Compound	Space group	Functional	Result
CuCr4TiSe8	F-43m	r²SCAN	mean Bader basin volume V$_{Bader}$ of Cu 15.8 Å^3; mean Bader basin volume V$_{Bader}$ of Cr 10.9 Å^3; mean Bader basin volume V$_{Bader}$ of Ti 12.5 Å^3; mean Bader basin volume V$_{Bader}$ of Se 27.8 Å^3
NaNpO2(CO3)	Pmn21	r2SCAN+U	mean Bader basin volume V$_{Bader}$ of Na 9.0 Å^3; mean Bader basin volume V$_{Bader}$ of Np 15.7 Å^3; mean Bader basin volume V$_{Bader}$ of C 3.4 Å^3; mean Bader basin volume V$_{Bader}$ of O 16.6 Å^3
GaSr$_{2}$Br	P2$_{1}$/m, No. 11	r2SCAN+rVV10	mean Bader basin volume V$_{Bader}$ of Sr 22.5 Å^3; mean Bader basin volume V$_{Bader}$ of Ga 40.3 Å^3; mean Bader basin volume V$_{Bader}$ of Br 40.6 Å^3
Li$_{6}$MnV$_{3}$P$_{6}$O$_{24}$	P1, No. 1	r2SCAN+U	mean Bader basin volume V$_{Bader}$ of Li 3.2 Å^3; mean Bader basin volume V$_{Bader}$ of Mn 9.9 Å^3; mean Bader basin volume V$_{Bader}$ of V 7.6 Å^3; mean Bader basin volume V$_{Bader}$ of P 2.8 Å^3; mean Bader basin volume V$_{Bader}$ of O 15.5 Å^3
NiPd2Pt	P4/mmm	r²SCAN	mean Bader basin volume V$_{Bader}$ of Ni 10.6 Å^3; mean Bader basin volume V$_{Bader}$ of Pd 14.4 Å^3; mean Bader basin volume V$_{Bader}$ of Pt 17.0 Å^3
Mn$_{2}$Zn$_{4}$K$_{2}$Si$_{4}$O$_{15}$	Imm2, No. 44	r2SCAN+U	mean Bader basin volume V$_{Bader}$ of K 19.7 Å^3; mean Bader basin volume V$_{Bader}$ of Zn 11.2 Å^3; mean Bader basin volume V$_{Bader}$ of Mn 11.5 Å^3; mean Bader basin volume V$_{Bader}$ of Si 2.9 Å^3; mean Bader basin volume V$_{Bader}$ of O 16.6 Å^3
RhTaB$_{3}$	Cmcm, No. 63	r²SCAN	mean Bader basin volume V$_{Bader}$ of Ta 11.1 Å^3; mean Bader basin volume V$_{Bader}$ of Rh 13.1 Å^3; mean Bader basin volume V$_{Bader}$ of B 7.5 Å^3
GaNiMg$_{4}$	I4/mcm, No. 140	r²SCAN	mean Bader basin volume V$_{Bader}$ of Mg 9.1 Å^3; mean Bader basin volume V$_{Bader}$ of Ni 37.7 Å^3; mean Bader basin volume V$_{Bader}$ of Ga 37.9 Å^3
Au$_{2}$Mg$_{3}$Sc	Pmc2$_{1}$, No. 26	r²SCAN	mean Bader basin volume V$_{Bader}$ of Sc 12.5 Å^3; mean Bader basin volume V$_{Bader}$ of Mg 7.0 Å^3; mean Bader basin volume V$_{Bader}$ of Au 42.7 Å^3
Ga$_{2}$Pd$_{9}$Hf	P4/mmm, No. 123	r²SCAN	mean Bader basin volume V$_{Bader}$ of Hf 12.1 Å^3; mean Bader basin volume V$_{Bader}$ of Pd 16.0 Å^3; mean Bader basin volume V$_{Bader}$ of Ga 12.2 Å^3
Pt$_{8}$W	I4/mmm, No. 139	r²SCAN	mean Bader basin volume V$_{Bader}$ of W 12.0 Å^3; mean Bader basin volume V$_{Bader}$ of Pt 15.7 Å^3
PbPdSiP$_{4}$O$_{14}$	P2$_{1}$/m, No. 11	r²SCAN	mean Bader basin volume V$_{Bader}$ of Pb 21.7 Å^3; mean Bader basin volume V$_{Bader}$ of Pd 18.1 Å^3; mean Bader basin volume V$_{Bader}$ of Si 2.4 Å^3; mean Bader basin volume V$_{Bader}$ of P 2.8 Å^3; mean Bader basin volume V$_{Bader}$ of O 14.1 Å^3
Sn$_{8}$InBa$_{2}$	P-1, No. 2	r²SCAN	mean Bader basin volume V$_{Bader}$ of Ba 28.9 Å^3; mean Bader basin volume V$_{Bader}$ of In 27.7 Å^3; mean Bader basin volume V$_{Bader}$ of Sn 33.2 Å^3
NbTl$_{3}$F$_{8}$	P6$_{3}$mc, No. 186	r²SCAN	mean Bader basin volume V$_{Bader}$ of Tl 27.8 Å^3; mean Bader basin volume V$_{Bader}$ of Nb 8.5 Å^3; mean Bader basin volume V$_{Bader}$ of F 14.4 Å^3
RhTeI	C2/m, No. 12	r2SCAN+rVV10	mean Bader basin volume V$_{Bader}$ of Rh 17.7 Å^3; mean Bader basin volume V$_{Bader}$ of Te 31.1 Å^3; mean Bader basin volume V$_{Bader}$ of I 34.9 Å^3
Na2PbNpO6	P21/c	r²SCAN	mean Bader basin volume V$_{Bader}$ of Na 8.4 Å^3; mean Bader basin volume V$_{Bader}$ of Pb 13.8 Å^3; mean Bader basin volume V$_{Bader}$ of Np 13.9 Å^3; mean Bader basin volume V$_{Bader}$ of O 14.8 Å^3
Pt$_{3}$CoY$_{2}$Ge$_{4}$	P-4m2, No. 115	r²SCAN	mean Bader basin volume V$_{Bader}$ of Y 15.5 Å^3; mean Bader basin volume V$_{Bader}$ of Co 14.2 Å^3; mean Bader basin volume V$_{Bader}$ of Pt 23.5 Å^3; mean Bader basin volume V$_{Bader}$ of Ge 15.9 Å^3
PtIr$_{4}$	I4/m, No. 87	r²SCAN	mean Bader basin volume V$_{Bader}$ of Ir 14.3 Å^3; mean Bader basin volume V$_{Bader}$ of Pt 14.6 Å^3
Mn$_{2}$Ca$_{2}$C$_{2}$N	C2/m, No. 12	r²SCAN	mean Bader basin volume V$_{Bader}$ of Ca 13.1 Å^3; mean Bader basin volume V$_{Bader}$ of Mn 10.9 Å^3; mean Bader basin volume V$_{Bader}$ of C 16.8 Å^3; mean Bader basin volume V$_{Bader}$ of N 13.3 Å^3
AlRh$_{2}$La$_{2}$	C2/c, No. 15	r²SCAN	mean Bader basin volume V$_{Bader}$ of La 22.6 Å^3; mean Bader basin volume V$_{Bader}$ of Rh 25.9 Å^3; mean Bader basin volume V$_{Bader}$ of Al 14.2 Å^3
Sn$_{3}$InSr	Pnma, No. 62	r²SCAN	mean Bader basin volume V$_{Bader}$ of Sr 22.3 Å^3; mean Bader basin volume V$_{Bader}$ of In 27.7 Å^3; mean Bader basin volume V$_{Bader}$ of Sn 33.9 Å^3
Ga$_{2}$Zn$_{2}$Mg$_{2}$Ca	R-3m, No. 166	r²SCAN	mean Bader basin volume V$_{Bader}$ of Ca 15.0 Å^3; mean Bader basin volume V$_{Bader}$ of Mg 7.7 Å^3; mean Bader basin volume V$_{Bader}$ of Zn 23.1 Å^3; mean Bader basin volume V$_{Bader}$ of Ga 31.9 Å^3
Heusler Rh$_{2}$LiSi	-	r²SCAN	mean Bader basin volume V$_{Bader}$ of Li 2.6 Å^3; mean Bader basin volume V$_{Bader}$ of Rh 17.2 Å^3; mean Bader basin volume V$_{Bader}$ of Si 10.4 Å^3
Al$_{2}$Pd$_{8}$Ti	Immm, No. 71	r²SCAN	mean Bader basin volume V$_{Bader}$ of Ti 9.6 Å^3; mean Bader basin volume V$_{Bader}$ of Pd 17.9 Å^3; mean Bader basin volume V$_{Bader}$ of Al 6.0 Å^3